First-principles data

crystal	system	functional	greatest distance of the primary recoil atom from its original site for an initial kinetic energy of 6.91 eV [angstrom]	greatest distance of the primary recoil atom from its original site for an initial kinetic energy of 8.29 eV [angstrom]	greatest distance of the primary recoil atom from its original site for an initial kinetic energy of 9.95 eV [angstrom]	greatest distance of the primary recoil atom from its original site for an initial kinetic energy of 11.9 eV [angstrom]	greatest distance of the primary recoil atom from its original site for an initial kinetic energy of 13.1 eV [angstrom]	greatest distance of the primary recoil atom from its original site for an initial kinetic energy of 14.3 eV [angstrom]
Sb2Te3	recoiling Te atom, tetradymite structure, bonded to 6 Sb, 140-atom cell at 0 K, at r2SCAN+rVV10's lattice, kicked along [0.07 -1 0.93 0.13], 47° from pointing at a bonded neighbour, on a line that passes 1.9 Å from the Te atom 4.0 Å ahead	r2SCAN molecular dynamics	2.24	2.55	2.85	3.12	3.94	5.23